{"compound": "SiOCH model surface of methylated a-SiO2 (2.8 Si-CH3/nm², 1.4 OH/nm²)", "system": "(3-aminopropyl)triethoxysilane adsorbed, in-plane cell area 1.45 nm²", "method": "optB88-vdW//r2SCAN+rVV10", "remark": "not checked against measurements; one patch of a glass that a learned potential made; the slab may have a lower form", "molecular adsorption energy (negative if bound) [eV]": -1.66}